Task: estimate the result of a mean-field microkinetic model on optB88-vdW//rev-vdW-DF2 (worse than guessing on published processes) for the Pt(acac)2/purge/O3/purge/H2/purge recipe for thermal ALD of Pt on Pt(111) (doses: 10 Pa for 2 s then 100 Pa for 10 s then 100 Pa for 10 s, with 5 s purges, acac: acetylacetonate) (remark: this model missed its lab check; the model has no sink for the precursor's carbon, so any that stays limits growth; unlimited, CVD-like growth from an endless supply of gas, with solid C favoured).
Answer: net Pt GPC at 400 °C 3.7 atoms/nm²